We ran PBEsol on the (11-20) surface of GaAl3N4 (P3m1) (7.8 Å film) and found that its ionization energy is 5.70 eV.
We ran r2SCAN+D3(BJ) on a freestanding sheet of WMoS₂Se₂ (Pm) (thickness 1 layer) and found that its ionization energy is 5.67 eV.
When the (0001) surface of β-germanium(IV) nitride (P6₃/m) (slab thickness = 7.7 Å) is calculated with PBEsol, the ionization energy is 6.00 eV.
When the (100) surface of α-cristobalite silicon dioxide (P4₃2₁2) (slab thickness = 5.1 Å) is calculated with LDA, the ionization energy is 8.86 eV. Measurements on SiO2 (amorphous) find an ionisation energy of 9.4 eV.